Calculated properties

Q: What does HSE06 give for the SrAsH(110) surface (space group P21/m) (6.3 Å film)?
A: The distance between the top and bottom atomic planes of the slab is 5.571 Å and the minimum interatomic distance is 1.536 Å.

Task: estimate the HSE06 result for the Cs3IrH6(110) surface (space group Fm-3m) (9.5 Å film).
Answer: distance between the top and bottom atomic planes of the slab 8.636 Å and minimum interatomic distance 1.662 Å

Q: What does HSE06 give for the (001) surface of SrPtH4 (space group Immm) (3.5 Å film)?
A: The distance between the top and bottom atomic planes of the slab is 2.349 Å and the minimum interatomic distance is 1.648 Å.

Q: What does PBEsol give for the La2RhSn4(010) surface (space group Amm2) (6.9 Å film) (remark: doubtful: the cell's symmetry or starting geometry may have kept it from a lower structure)?
A: The distance between the top and bottom atomic planes of the slab is 5.160 Å.

Task: estimate the HSE06 result for the Ba2SeH2(10-11) surface (space group P-3m1) (17.3 Å film).
Answer: distance between the top and bottom atomic planes of the slab 16.42 Å and minimum interatomic distance 2.472 Å

Q: What does HSE06 give for the FrNaH2(100) surface (space group P4/nmm) (4.5 Å film)?
A: The distance between the top and bottom atomic planes of the slab is 2.492 Å and the minimum interatomic distance is 2.214 Å.

Q: What does PBEsol give for the LaAuAsH(11-20) surface (space group P3m1) (10.8 Å film)?
A: The distance between the top and bottom atomic planes of the slab is 10.65 Å and the minimum interatomic distance is 1.716 Å.

Q: What does HSE06 give for the Fr5HF4(001) surface (space group I4/m) (6.1 Å film)?
A: The distance between the top and bottom atomic planes of the slab is 3.196 Å and the minimum interatomic distance is 2.911 Å.